DFT results

HfZrVTe6 (#8) | r2SCAN+rVV10 | density of states within about 0.2 eV of the Fermi level: 0.349 states/eV per atom | spin polarisation near the Fermi level: 42.93 % | largest spin moment on one atom: 1.934 μB
Ta2NbMo3 (R-3m) | LDA (VWN)+SOC | density of states within about 0.2 eV of the Fermi level: 0.831 states/eV per atom
WPtGe (#62) | DFT-PBEsol | density of states within about 0.4 eV of the Fermi level: 0.641 states/eV per atom | shear modulus (Hill average): 68.05 GPa | Young's modulus (Hill average): 187.0 GPa | Poisson's ratio (Hill average): 0.374 | longitudinal speed of sound in a polycrystal: 4.511 km/s | transverse speed of sound in a polycrystal: 2.022 km/s
Ga5Al2N7 (#44), 48% unlike-species pairs, Imm2 ordering | DFT-HSE06 (remark: doubtful: it includes the strain energy of another functional's geometry) | energy relative to the Imm2 order with 29% unlike pairs: -1.894 meV/atom
MgNbFe2 (#225) | DFT-PBEsol | magnetic moment: 0.18 μB/atom
Pt3Ni (P4/mmm), -0.8% uniaxial strain along [001] | PBEsol+SOC | magnetic moment: 0.27 μB/atom
Ag8In3Sn (#160), uniaxially strained by +3% along [0001] | HSE12 | energy relative to the unstrained cell: 4.377 meV/atom | uniaxial stress, positive in tension: 2.383 GPa
Co2Mg3 (P-3m1), on the lattice of Co2In3 | DFT-HSE06 | density of states within about 0.2 eV of the Fermi level: 0.368 states/eV per atom | spin polarisation near the Fermi level: -10.37 % | largest spin moment on one atom: 1.818 μB